Computed values

compound & space group & functional & result \\
\hline
Sn4As2Se & R-3m & r2SCAN+rVV10 & crystal density 6.47 g/cm3; signed distance to the hull of all other phases (positive above) 120 meV atom⁻¹; E$_{coh}$ per atom 3.32 eV/atom; D(E$_{F}$) 0.38 per eV per atom \\
F$_{7}$ScZr & #63 & r2SCAN+rVV10 & net spin moment 0.00 μB per atom \\
AgGeSb$_{2}$ & #122 & DFT-r2SCAN & crystal density 5.92 g/cm3; E$_{coh}$ per atom 2.80 eV/atom; D(E$_{F}$) 0.407 per eV per atom \\
Cu5TeS4 & P-3m1 & r2SCAN+rVV10 & cell volume per atom 18.0 Å³ per atom \\
CoFe$_{6}$PtRh & #164 & DFT-r2SCAN & bulk modulus 199 GPa \\
ordered W$_{0.5}$Mo$_{0.5}$Mn & #225 & PBEsol+DMFT at 600 K with a fixed double counting & magnetic-ion contribution to the states at the poorer edge of the DMFT gap (0 if there is no gap or a wide band sets it) 0.00 % \\
Cd4TeSe3 & Pmm2 & r2SCAN+rVV10 & formation enthalpy -0.67 eV/atom \\
Ag$_{4}$P$_{3}$ & #191 & r2SCAN+rVV10 & crystal density 6.03 g/cm3; signed distance to the hull of all other phases (positive above) 219 meV atom⁻¹; E$_{coh}$ per atom 3.14 eV/atom; D(E$_{F}$) 0.20 per eV per atom \\
NbVS3 & P-3 & r2SCAN+rVV10 & maximum local moment m$_{max}$ 2.04 μ_B; magnetic polarization J 0.00 T; magnitude of the spin polarisation of the Fermi-level density of states 0.00 %; lowest energy among non-FM spin configurations, referenced to FM -57 meV per magnetic atom \\
Bi$_{2}$O$_{5}$Sn$_{2}$ & #14 & r2SCAN+rVV10 & formation enthalpy -1.50 eV/atom \\
Al$_{2}$Mn & #164 & the learned potential PET-OMATPES, at its own relaxed structure and not DFT's & volume after relaxation with a machine learning potential 14.35 Å³ per atom; formation energy ΔE$_{f}$ with structures relaxed and evaluated by a machine-learned interatomic potential -0.166 eV/atom; formation energy with respect to competing phases, with relaxations and energies from the same ML interatomic potential 125 meV atom⁻¹ \\
AlCo$_{2}$U$_{2}$ & #71 & DFT-r2SCAN & modulus of rigidity 33 GPa; elastic modulus (E) 91 GPa \\
MoY & #166 & DFT-r2SCAN & cell volume per atom 25.2 Å³ per atom \\
CrF$_{8}$V & #14 & r2SCAN+U & formation enthalpy -2.88 eV/atom \\
CuNiF8 & C2/c & DFT-r2SCAN & modulus of rigidity 20 GPa; elastic modulus (E) 52 GPa \\
Mg$_{2}$S$_{4}$Ti & #65 & DFT-r2SCAN & cell volume per atom 19.4 Å³ per atom \\
half-Heusler TiIrSb & F-43m & DFT-r2SCAN & formation enthalpy -0.94 eV/atom \\
(CH3Cl)2(Cl2) & P-1 & DFT-HSE06 & computed smallest direct gap 4.38 eV \\
HgPdSe$_{2}$ & #131 & r2SCAN+rVV10 & formation enthalpy -0.17 eV/atom \\
NTaY & #129 & DFT-r2SCAN & formation enthalpy -1.29 eV/atom \\
N$_{2}$Nb & #36 & the learned potential PET-MAD, at its own relaxed structure and not DFT's & volume after relaxation with a machine learning potential 12.28 Å³ per atom; formation energy ΔE$_{f}$ with structures relaxed and evaluated by a machine-learned interatomic potential -0.702 eV/atom; formation energy with respect to competing phases, with relaxations and energies from the same ML interatomic potential 263 meV atom⁻¹ \\
Mn$_{9}$Nb$_{5}$Sn$_{5}$Ti & #82 & DFT-r2SCAN & crystal density 7.95 g/cm3; signed distance to the hull of all other phases (positive above) 37 meV atom⁻¹; E$_{coh}$ per atom 4.23 eV/atom; D(E$_{F}$) 0.52 per eV per atom \\
Co$_{8}$Sn & #148 & DFT-r2SCAN & crystal density 9.05 g/cm3; signed distance to the hull of all other phases (positive above) 100 meV atom⁻¹; E$_{coh}$ per atom 4.46 eV/atom; D(E$_{F}$) 0.90 per eV per atom \\
Ca$_{2}$SSi$_{3}$ & #164 & DFT-r2SCAN & formation enthalpy -1.02 eV/atom \\